DFT results

When the neutral Pt vacancy (V_{Pt}) (site 1 of 3) in TaPt3S4Se4 [P3m1, No. 156] (pure-element reservoirs, 36-atom supercell) is calculated with r²SCAN+SOC (remark: doubtful: it includes the strain energy of another functional's geometry), the formation enthalpy is 4.0 eV.